Simulation summary

Crystal  Case  Functional  Remark  Equilibrium length of the product's newly created Zr-O bond [Å]  Equilibrium length of the product's newly created Cl-Ga bond [Å]
bare amorphous InGaZnO4  reaction ZrCl4 → ZrCl3* + Cl* (dissociative adsorption), 1.16 nm² cell  r2SCAN+rVV10  one patch of a glass that a learned potential made  1.99  2.40